We ran DFT (PBE) on BaBe₂As₂ (I4/mmm, #139) (non-spin-polarized) and found that its computed band gap is 0.14 eV.
We ran r2SCAN meta-GGA on Th2SeS (R-3m) and found that its volume is 24.8 Å³/atom.